HfCl4 adsorbed on hydroxylated rutile SnO2(110), with 4.7 terminal OH and 4.7 bridging OH per nm² (coverage 0.78 per nm², intact) was studied in ωB97M-V//r²SCAN+rVV10 (remark: not checked against measurements; depends on the slab's thickness), where its Ead (negative values indicate attraction to the surface) equals -2.15 eV.

Zr(NEtMe)4 adsorbed on bare AlN(10-10) (coverage 0.59 per nm², intact) was studied in r²SCAN+rVV10 (remark: not checked against measurements; partly dissociated, with a bond stretched by over 18%), where its Ead (negative values indicate attraction to the surface) equals -5.89 eV.

PH₃/Rh(111), clean surface (molecular adsorption, coverage 1.01 nm⁻²) was studied in vdW-DF2 (remark: the same calculation in r2SCAN+rVV10 missed its lab check; at best metastable, as a reacted form is lower in r2SCAN+rVV10), where its Ead (negative values indicate attraction to the surface) equals -1.24 eV.

EtSH adsorbed on amorphous SiO2 with 4.1 Si-CH3 per nm² (molecular adsorption, coverage 0.69 nm⁻²) was studied in r²SCAN+rVV10 (remark: not checked against measurements; one small patch, and a learned potential made the glass), where its Ead (negative values indicate attraction to the surface) equals -0.51 eV.

H₂O(ads) on Mo(321) was studied in RPBE//rev-vdW-DF2 (remark: the same calculation in rev-vdW-DF2 missed its lab check), where its adsorption energy, with more negative values meaning stronger binding equals -0.47 eV.

3-hexyne adsorbed on hydroxylated monoclinic HfO2(-111), with 2.3 terminal OH and 2.3 bridging OH per nm² (molecular adsorption, coverage 0.76 nm⁻²) was studied in rev-vdW-DF2//r²SCAN+rVV10 (remark: not checked against measurements), where its Ead (negative values indicate attraction to the surface) equals -0.76 eV.

Within optB88-vdW//rev-vdW-DF2, Si2Cl6 adsorbed on Co/Si-terminated CoSi2(110) (remark: the same calculation in rev-vdW-DF2 missed its lab check) is found to have an adsorption energy, with more negative values meaning stronger binding of -0.75 eV and a formation energy relative to HCl(g), SiH₄(g) and H₂(g) of -5.66 eV.

CO2 adsorbed on bare Si0.5Ge0.5(100), with buckled dimers (p(2×2)) (coverage 0.82 per nm², intact) was studied in r²SCAN+rVV10 (remark: this method missed its lab check; one random arrangement of the alloy), where its Ead (negative values indicate attraction to the surface) equals -0.76 eV.

Within rev-vdW-DF2//r²SCAN+rVV10, RuCp2 adsorbed on bare amorphous InGaZnO4 (coverage 0.86 per nm², intact) (remark: not checked against measurements; one small patch, and a learned potential made the glass; a bond of the surface opens) is found to have an Ead (negative values indicate attraction to the surface) of -1.53 eV.

Within RPBE-D3//r²SCAN+rVV10, H₂S on the bare GaP(110) surface (molecular adsorption, coverage 0.80 nm⁻²) (remark: the same calculation in r2SCAN+rVV10 missed its lab check) is found to have an Ead (negative values indicate attraction to the surface) of -0.81 eV.

Within rev-vdW-DF2, Mo((CH3)3CN)2(N(CH3)2)2 adsorbed on Si-terminated tetragonal MoSi2(112) precovered with 15.7 Si per nm² (surface cell area 1.65 nm²) (remark: this method missed its lab check on clean surfaces; the surface itself rearranges; the layer rearranges into a lower form than its reference; the search may have missed a lower arrangement of the layer; the layer is metastable) is found to have an adsorption energy, with more negative values meaning stronger binding of -2.78 eV.

Within r²SCAN+rVV10, Mo(NMe2)4 adsorbed on β-Si3N4(0001) with 6.0 F and 6.0 NH per nm² (molecular adsorption, coverage 0.67 nm⁻²) (remark: not checked against measurements) is found to have an Ead (negative values indicate attraction to the surface) of -0.62 eV.

Within rev-vdW-DF2//r²SCAN+rVV10, Cl2 adsorbed on fluorinated wurtzite ZnO(10-10), with 11.9 F per nm² (coverage 0.75 per nm², intact) (remark: not checked against measurements; the surface is metastable, as it has a lower form) is found to have an Ead (negative values indicate attraction to the surface) of -0.27 eV.

Mo(NMe2)4 adsorbed on bare Cu(111) (coverage 0.67 per nm², intact) was studied in vdW-DF2 (remark: the same calculation in r2SCAN+rVV10 missed its lab check), where its Ead (negative values indicate attraction to the surface) equals -0.32 eV.

Within r²SCAN+rVV10//rev-vdW-DF2, Si₂Cl₆ on the Si-terminated PtSi(011) surface (axes b < a < c) (remark: the same calculation in rev-vdW-DF2 missed its lab check) is found to have an adsorption energy, with more negative values meaning stronger binding of -0.57 eV and a formation energy relative to HCl(g), SiH₄(g) and H₂(g) of -5.49 eV.

Within r²SCAN+rVV10, dicobalt hexacarbonyl tert-butylacetylene adsorbed on Ru(0001), with a full layer of H in fcc hollows (molecular adsorption, coverage 0.63 nm⁻²) (remark: not checked against measurements) is found to have an Ead (negative values indicate attraction to the surface) of -0.90 eV.

HF on GaN(10-10) with every top Ga capped by one OH and every top N capped by one H (molecular adsorption, coverage 1.01 nm⁻²) was studied in rev-vdW-DF2//r²SCAN+rVV10 (remark: not checked against measurements), where its Ead (negative values indicate attraction to the surface) equals -0.76 eV.

the SiH₃Cl adsorbate on the Si/Ti-terminated Ti₅Si₃(0001) facet was studied in optB88-vdW//rev-vdW-DF2 (remark: the same calculation in rev-vdW-DF2 missed its lab check; the program warned about an electronic state), where its adsorption energy, with more negative values meaning stronger binding equals -2.54 eV and its formation energy relative to SiH₄(g), HCl(g) and H₂(g) equals -3.33 eV.

Within r²SCAN+rVV10, trimethyl(pyrrolidino)silane adsorbed on amorphous Si2N2O with 1.7 NH2, 3.4 OH and 3.4 NH per nm² (molecular adsorption, coverage 0.85 nm⁻²) (remark: not checked against measurements; one small patch, and a learned potential made the glass; the surface is metastable, as it has a lower form) is found to have an Ead (negative values indicate attraction to the surface) of -0.90 eV.

Within vdW-DF2, SiH(NMe2)3 adsorbed on Ir(111), with a quarter layer of O in fcc hollows (2×2) (molecular adsorption, coverage 0.98 nm⁻²) (remark: not checked against measurements; at best metastable, as a reacted form is lower in r2SCAN+rVV10) is found to have an Ead (negative values indicate attraction to the surface) of -1.32 eV.

Within rev-vdW-DF2, octafluorocyclobutane adsorbed on bare Co(0001) (molecular adsorption, coverage 1.19 nm⁻²) (remark: the same calculation in r2SCAN+rVV10 missed its lab check) is found to have an Ead (negative values indicate attraction to the surface) of -0.27 eV.

Within vdW-DF2, SiHCl₃ adsorbed on TiN(111) terminated by a NH monolayer that continues the N sublattice (molecular adsorption, coverage 1.08 nm⁻²) (remark: not checked against measurements; an idealized termination) is found to have an Ead (negative values indicate attraction to the surface) of -0.38 eV.

Within rev-vdW-DF2, SiClI3 adsorbed on Ru/Si-terminated CsCl-type RuSi(110) (remark: this method missed its lab check; some starts fell apart, so it may be short-lived) is found to have an adsorption energy, with more negative values meaning stronger binding of -1.23 eV and a reaction energy of formation from gaseous HCl, SiH₄, HI and H₂ of -3.98 eV.

AlMeCl2 adsorbed on amorphous Al2O3 with 7.2 OH per nm² (molecular adsorption, coverage 0.90 nm⁻²) was studied in r²SCAN+rVV10 (remark: not checked against measurements; one small patch, and a learned potential made the glass; counts from the monomer, though the vapour can be largely dimers; the surface is metastable, as it has a lower form), where its Ead (negative values indicate attraction to the surface) equals -2.48 eV.